mBEEF gives Ir(Co) in FeCoPd6 (space group #123) (1 in 4) a density of states within about 0.4 eV of the Fermi level of 0.835 states/eV per atom, a spin polarisation near the Fermi level of -43.66 %, a net spin moment of the cell of 28.96 μB and a largest spin moment on one atom of 3.549 μB. HSE06+D3(BJ) gives V(S)[0] (site 4 of 5) in TiMo3S5Se3 (space group #8) (24-atom cell) a density of states within about 0.4 eV of the Fermi level of 0.168 states/eV per atom. optB86b-vdW predicts that BaBi4O6Cl2 (space group I4/mmm) has a density of states within about 0.4 eV of the Fermi level of 0.155 states/eV per atom. HISS gives YPd3AuB (space group #162) a density of states within about 0.4 eV of the Fermi level of 0.294 states/eV per atom. BEEF-vdW predicts that hcp gold (space group #194) has a density of states within about 0.4 eV of the Fermi level of 0.307 states/eV per atom. PBEsol gives TiPtCoCu (space group P21/m) (remark: doubtful: the average over energy may be far from the value at the Fermi level itself, and can even change the other way) a density of states within about 0.4 eV of the Fermi level of 0.782 states/eV per atom. PBEsol gives In(i)[0] in MgZr5In6 (space group #2) (24-atom cell) a density of states within about 0.4 eV of the Fermi level of 0.558 states/eV per atom. mBEEF predicts that WSnS3Se (space group #44) has a density of states within about 0.4 eV of the Fermi level of 0.317 states/eV per atom.